Computed values

When a near-interface V_O at the 4H-SiC(112̄0)/SiO₂ interface (4.9 Å into the amorphous SiO2 from interface 1, at a site bonded to 2 Si) is calculated with TASK (remark: one site in one model; a metastable level in HSE06; not converged with the cell's size; the same calculation in HSE06 missed its lab check), the Fermi level above the 4H-SiC VBM at which charge states +2 and +1 have equal formation energy is 2.21 eV.